Formula & Symmetry & Theory & Result \\
\hline
AgY$_{6}$S$_{4}$ & Cmcm & DFT-r2SCAN & cell volume per atom 23.2 Å³/atom \\
RhZnBa$_{2}$O$_{6}$ & Fm-3m & r2SCAN shifted to the HSE06 gap & static refractive index n(0) 3.00; high-frequency relative permittivity 9.02; n at 589 nm 2.27; direct absorption edge (α = 1 μm⁻¹) 1.55 eV; calculated absorption onset relative to the band gap 0.36 eV; direct absorption edge (α = 10 μm⁻¹) 1.63 eV \\
Y2TaNi9 & P4/mmm & DFT-r2SCAN & electric field gradient (EFG) V$_{zz}$ at yttrium nuclei -0.74 ×10²¹ V/m²; asymmetry parameter of the electric field gradient at Y 0.00; electric field gradient (EFG) V$_{zz}$ at tantalum nuclei -3.31 ×10²¹ V/m²; asymmetry parameter of the electric field gradient at Ta 0.00; Ta quadrupolar coupling magnitude 254 MHz; highest Ta NQR frequency 54.4 MHz \\
C$_{4}$H$_{8}$N$_{12}$O$_{6}$ & P2$_{1}$/c & r2SCAN+rVV10 & formation energy relative to the convex hull 501 meV atom⁻¹; E$_{coh}$ per atom 4.26 eV/atom; mass density 1.90 g/cm³ \\